DFT results

## AgBC4N4 (space group P-43m)
a photodiode's simulation (drift-diffusion, with HSE06's gap and AMSET on r²SCAN's bands) results
photodiode f_3dB: 0.07 GHz
bandwidth-efficiency product: 0.07 GHz
photodiode saturation current density: 1.74 A/cm²
quantum efficiency under 193 nm illumination: 100 %

## scheelite-type BaWO₄
a photodiode's simulation (drift-diffusion, with HSE06's gap and AMSET on r²SCAN's bands) results
remark: for evenly absorbed light, since the calculation absorbs none
photodiode f_3dB: 0.13 GHz
photodiode saturation current density: 36.3 A/cm²

## cubic TlPaO₃ (space group Pm3̄m)
a photodiode's simulation (drift-diffusion, with HSE06's gap and AMSET on r²SCAN's bands) results
photodiode f_3dB: 3.99 GHz
bandwidth-efficiency product: 3.99 GHz
photodiode saturation current density: 1484.0 A/cm²
quantum efficiency under 266 nm illumination: 100 %

## half-Heusler ScRhTe
a photodiode's simulation (drift-diffusion, with HSE06's gap and AMSET on r²SCAN's bands) results
photodiode f_3dB: 6.85 GHz
bandwidth-efficiency product: 6.85 GHz
photodiode saturation current density: 457.3 A/cm²
quantum efficiency under 355 nm illumination: 100 %

## orthorhombic BiSbS₃ (space group Pnma)
a photodiode's simulation (drift-diffusion, with HSE06's gap and AMSET on r²SCAN's bands) results
photodiode f_3dB: 1.90 GHz
bandwidth-efficiency product: 1.90 GHz
photodiode saturation current density: 830.2 A/cm²
quantum efficiency under 670 nm illumination: 100 %

## rhombohedral TeS₂ (space group R3̄m)
a photodiode's simulation (drift-diffusion, with HSE06's gap and carriers and r²SCAN+rVV10's spectrum) results
photodiode f_3dB: 2.08 GHz
bandwidth-efficiency product: 2.05 GHz
photodiode saturation current density: 4156.1 A/cm²
quantum efficiency under 850 nm illumination: 99 %

## orthorhombic GeS₂
a photodiode's simulation (drift-diffusion, with HSE06's gap and AMSET on r²SCAN's bands) results
photodiode f_3dB: 0.67 GHz
bandwidth-efficiency product: 0.67 GHz
photodiode saturation current density: 27.7 A/cm²
quantum efficiency under 248 nm illumination: 100 %

## hexagonal Ra₃Sr₃Sb₂N₂ (space group P6₃/mmc)
a photodiode's simulation (drift-diffusion, with HSE06's gap and carriers and r²SCAN+rVV10's spectrum) results
remark: for evenly absorbed light, since the calculation absorbs none
photodiode f_3dB: 2.86 GHz
photodiode saturation current density: 1343.8 A/cm²

## orthorhombic NaLiTe (space group Pnma), wavelength: 315, thickness: 2000, diameter: 80, bias: 5, gap: HSE06, bands: semilocal, hole mobility: 1
a photodiode's simulation (drift-diffusion from r²SCAN and HSE06, with an input set by hand) results
remark: with an input set by hand
photodiode f_3dB: 2.04 GHz
quantum efficiency under 315 nm illumination: 100 %
bandwidth-efficiency product: 2.04 GHz
photodiode saturation current density: 165.6 A/cm²

## monoclinic KSbP₂S₆ (space group P2₁)
a photodiode's simulation (drift-diffusion, with HSE06's gap and carriers and r²SCAN+rVV10's spectrum) results
remark: for evenly absorbed light, since the calculation absorbs none
photodiode f_3dB: 1.07 GHz
photodiode saturation current density: 527.4 A/cm²

## BiSbSe3 (space group Pnma)
a photodiode's simulation (drift-diffusion, with HSE06's gap and AMSET on r²SCAN's bands) results
photodiode f_3dB: 1.59 GHz
bandwidth-efficiency product: 1.59 GHz
photodiode saturation current density: 419.7 A/cm²
quantum efficiency under 670 nm illumination: 100 %

## rhombohedral CaGeTe₂ (space group R3̄m), wavelength: 940, thickness: 800, diameter: 10, bias: 2.8, gap: HSE06, bands: hse06
a photodiode's simulation (drift-diffusion, with HSE06's gap and carriers and r²SCAN+rVV10's spectrum) results
remark: for evenly absorbed light, since the calculation absorbs none
photodiode f_3dB: 7.59 GHz
photodiode saturation current density: 13741.1 A/cm²

## perovskite SrBiO₃, wavelength: 580, thickness: 500, diameter: 5, bias: 0, gap: G0W0, bands: semilocal
a photodiode's simulation (drift-diffusion, with G0W0's gap and AMSET on r²SCAN's bands) results
photodiode f_3dB: 10.33 GHz
quantum efficiency under 580 nm illumination: 100 %
bandwidth-efficiency product: 10.33 GHz
photodiode saturation current density: 1759.4 A/cm²

## orthorhombic CdInSbTe (space group Pmn2₁), wavelength: 470, thickness: 500, diameter: 20, bias: 1.2, gap: HSE06, bands: semilocal
a photodiode's simulation (drift-diffusion, with HSE06's gap and AMSET on r²SCAN's bands) results
photodiode f_3dB: 38.65 GHz
quantum efficiency under 470 nm illumination: 100 %
bandwidth-efficiency product: 38.65 GHz
photodiode saturation current density: 7043.3 A/cm²

## tetragonal CuZn₂AlSe₄ (space group I4̄2m)
a photodiode's simulation (drift-diffusion, with HSE06's gap and AMSET on r²SCAN's bands) results
photodiode f_3dB: 14.77 GHz
bandwidth-efficiency product: 14.77 GHz
photodiode saturation current density: 718.3 A/cm²
quantum efficiency under 355 nm illumination: 100 %

## tetragonal HgCd₂Te₂Se (space group I4̄m2), wavelength: 850, thickness: 600, diameter: 5, bias: 1.2, gap: G0W0, bands: hse06
a photodiode's simulation (drift-diffusion, with G0W0's gap, HSE06's carriers and r²SCAN+rVV10's spectrum) results
photodiode f_3dB: 49.87 GHz
quantum efficiency under 850 nm illumination: 95 %
bandwidth-efficiency product: 47.36 GHz
photodiode saturation current density: 13039.1 A/cm²

## tetragonal Ag₂CdGeTe₄ (space group I4̄)
a photodiode's simulation (drift-diffusion, with HSE06's gap and carriers and r²SCAN's spectrum) results
photodiode f_3dB: 68.26 GHz
bandwidth-efficiency product: 66.01 GHz
photodiode saturation current density: 20544.9 A/cm²
quantum efficiency under 940 nm illumination: 97 %

## orthorhombic Y₃Si₅ON₉ (space group Pbcm), wavelength: 248, thickness: 2000, diameter: 50, bias: 3, gap: HSE06, bands: semilocal
a photodiode's simulation (drift-diffusion, with HSE06's gap and AMSET on r²SCAN's bands) results
photodiode f_3dB: 1.51 GHz
quantum efficiency under 248 nm illumination: 100 %
bandwidth-efficiency product: 1.51 GHz
photodiode saturation current density: 168.2 A/cm²

## orthorhombic La₂S₃ (space group Pnma), wavelength: 670, thickness: 2000, diameter: 20, bias: 3, gap: HSE06, bands: semilocal, electron mobility: 30
a photodiode's simulation (drift-diffusion from r²SCAN and HSE06, with an input set by hand) results
remark: with an input set by hand
photodiode f_3dB: 0.98 GHz
quantum efficiency under 670 nm illumination: 3 %
bandwidth-efficiency product: 0.03 GHz
photodiode saturation current density: 285.2 A/cm²

## YInN2 (space group Pna21)
a photodiode's simulation (drift-diffusion, with HSE06's gap and AMSET on r²SCAN's bands) results
photodiode f_3dB: 5.85 GHz
bandwidth-efficiency product: 5.85 GHz
photodiode saturation current density: 412.8 A/cm²
quantum efficiency under 248 nm illumination: 100 %

## BaZn2As2 (space group Pnma)
a photodiode's simulation (drift-diffusion, with HSE06's gap and AMSET on r²SCAN's bands) results
photodiode f_3dB: 3.47 GHz
bandwidth-efficiency product: 3.47 GHz
photodiode saturation current density: 330.0 A/cm²
quantum efficiency under 355 nm illumination: 100 %

## orthorhombic Sr₅NbN₅ (space group Pbcm)
a photodiode's simulation (drift-diffusion, with HSE06's gap and AMSET on r²SCAN's bands) results
photodiode f_3dB: 2.60 GHz
bandwidth-efficiency product: 2.60 GHz
photodiode saturation current density: 194.2 A/cm²
quantum efficiency under 355 nm illumination: 100 %

## kesterite Ag₂ZnSnTe₄, wavelength: 840, thickness: 500, diameter: 5, bias: 0, gap: HSE06, bands: semilocal
a photodiode's simulation (drift-diffusion, with HSE06's gap and AMSET on r²SCAN's bands) results
photodiode f_3dB: 69.17 GHz
quantum efficiency under 840 nm illumination: 97 %
bandwidth-efficiency product: 67.37 GHz
photodiode saturation current density: 6884.5 A/cm²

## monoclinic Cd₂Ge₃O₈ (space group C2/m)
a photodiode's simulation (drift-diffusion, with HSE06's gap and AMSET on r²SCAN's bands) results
remark: for evenly absorbed light, since the calculation absorbs none
photodiode f_3dB: 0.94 GHz
photodiode saturation current density: 203.4 A/cm²

## triclinic Bi₄O₇ (space group P1̄)
a photodiode's simulation (drift-diffusion, with HSE06's gap and AMSET on r²SCAN's bands) results
remark: for evenly absorbed light, since the calculation absorbs none
photodiode f_3dB: 1.00 GHz
photodiode saturation current density: 913.6 A/cm²

## monoclinic SnSe₂ (space group P2₁/c)
a photodiode's simulation (drift-diffusion, with HSE06's gap and AMSET on r²SCAN's bands) results
photodiode f_3dB: 8.60 GHz
bandwidth-efficiency product: 8.60 GHz
photodiode saturation current density: 569.7 A/cm²
quantum efficiency under 213 nm illumination: 100 %

## rhombohedral NaInSe₂ (space group R3̄m)
a photodiode's simulation (drift-diffusion, with HSE06's gap and carriers and r²SCAN+rVV10's spectrum) results
remark: for evenly absorbed light, since the calculation absorbs none
photodiode f_3dB: 1.30 GHz
photodiode saturation current density: 308.5 A/cm²

## ZrGeO4 (space group I41/a)
a photodiode's simulation (drift-diffusion, with HSE06's gap and AMSET on r²SCAN's bands) results
photodiode f_3dB: 2.62 GHz
bandwidth-efficiency product: 2.62 GHz
photodiode saturation current density: 342.1 A/cm²
quantum efficiency under 193 nm illumination: 100 %

## hexagonal K₄Au₆S₅ (space group P6̄2c)
a photodiode's simulation (drift-diffusion, with HSE06's gap and carriers and r²SCAN+rVV10's spectrum) results
remark: for evenly absorbed light, since the calculation absorbs none
photodiode f_3dB: 0.279 GHz
photodiode saturation current density: 34.4 A/cm²

## monoclinic Ca₄SbBr₅ (space group C2/m)
a photodiode's simulation (drift-diffusion, with HSE06's gap and AMSET on r²SCAN's bands) results
photodiode f_3dB: 1.26 GHz
bandwidth-efficiency product: 1.26 GHz
photodiode saturation current density: 59.8 A/cm²
quantum efficiency under 355 nm illumination: 100 %

## monoclinic AgCdAlTe₃ (space group Cm), wavelength: 540, thickness: 2000, diameter: 50, bias: 3, gap: HSE06, bands: semilocal
a photodiode's simulation (drift-diffusion, with HSE06's gap and AMSET on r²SCAN's bands) results
photodiode f_3dB: 12.07 GHz
quantum efficiency under 540 nm illumination: 100 %
bandwidth-efficiency product: 12.07 GHz
photodiode saturation current density: 580.9 A/cm²

## monoclinic CaAl₄O₇ (space group C2/c), wavelength: 193, thickness: 2000, diameter: 80, bias: 5, gap: HSE06, bands: semilocal, hole mobility: 1.5
a photodiode's simulation (drift-diffusion from r²SCAN and HSE06, with an input set by hand) results
remark: with an input set by hand
photodiode f_3dB: 1.63 GHz
quantum efficiency under 193 nm illumination: 95 %
bandwidth-efficiency product: 1.55 GHz
photodiode saturation current density: 185.3 A/cm²